Computed values

tetragonal strontium tungstate by r2SCAN (remark: doubtful) -> hole mass (harmonic mean over directions) 2.463 m_e